When monoclinic Sc3InGa2Al4Sb10 in C2 is calculated with r2SCAN, the formation enthalpy is -0.33 eV per atom.

When trigonal InB2N2Sb in P3m1 is calculated with HSE06, the near-Fermi-level density of states (DOS, window half-width ≈ 0.2 eV) is 0.120 states/eV per atom.

We ran r2SCAN on trigonal RbNiO6I in P312 (pressure: 6 GPa) and found that its strong-absorption onset (α = 10 μm⁻¹) is 2.062 eV, its spectral reflectance at 589 nm is 27.94 % and its refractive index at a wavelength of 589 nm is 3.124.

We ran PBEsol on Hf2ZrCo4Ge2Si2 in Immm and found that its Debye temperature (elastic) is 468.1 K.

When monoclinic C5Br8F4N2O in C2/c is calculated with rVV10, the hole effective mass (harmonic mean over directions) is 2.583 mₑ.

When rhombohedral Cu4Al3 in R3 is calculated with HSE06 (remark: doubtful), the energy relative to the Immm phase is 43.12 meV/atom.

We ran r2SCAN on tetragonal Rb2NiF5 in P4/mmm (nonmagnetic calculation) and found that its atomic volume is 17.8 Å³/atom.

When rhombohedral Mg2AlTaO6 in R3 is calculated with MACE-MPA-0 (machine-learned potential), the compression modulus is 179 GPa.

When Au2CdSiTe4 in I-42m is calculated with PBEsol+D3(BJ), the atomic volume is 29.9 Å³/atom.

When Pd5ZnAl2 in Cmmm is calculated with PET-OMat-S (machine-learned potential), the minimum optical phonon frequency ω_min at the Γ point (imaginary modes negative) is 39.84 cm-1.

We ran PET-OMat-S (machine-learned potential) on rhombohedral V2WMn2 in R-3m and found that its minimum optical phonon frequency ω_min at the Γ point (imaginary modes negative) is 201.7 cm-1.

We ran GW (G₀W₀@r2SCAN) on rhombohedral Zn2LaBiO6 in R-3 (strained +5.4% in shear between [11-20] and [1-100]) and found that its calculated bandgap energy is 3.62 eV.